Calculated properties

(310)-oriented Mg₂Si₅N₈ surface [Cc] | r²SCAN | surface energy γ 2.31 J/m2
(102)-oriented AgCu₂SbS₄ surface [I-42m] | r2SCAN+rVV10 | surface energy γ 0.50 J/m2
(112)-oriented CuSi₂N₃ surface [Imm2] | r²SCAN (remark: may be polar) | surface energy γ 2.29 J/m2
(331)-oriented ScCuGe surface [F-43m] | r²SCAN | surface energy γ 1.75 J/m2
(101)-oriented Ti₂MoCo₄Al surface [P4/mmm] | r²SCAN | surface energy γ 2.71 J/m2
Li2Tc4O9 [C2/c], (112) surface | r²SCAN | surface energy γ 1.38 J/m2
(100)-oriented MgTiTa₂N₄ surface [Pmma] | r²SCAN | surface energy γ 2.81 J/m2
BiGaO3 [Cmcm], (110) surface | r²SCAN | surface energy γ 0.45 J/m2
(001)-oriented Sn₂TcO₆ surface [Pbcn] | r²SCAN | surface energy γ 1.62 J/m2
V2PdAu2 [C2/m], (11-1) surface | r²SCAN | surface energy γ 1.69 J/m2
(110)-oriented SrPtH₃ surface [Pm-3m] | r²SCAN | surface energy γ 0.50 J/m2
(0001)-oriented Ti₃Mn₂C surface [R32] | r²SCAN | surface energy γ 1.88 J/m2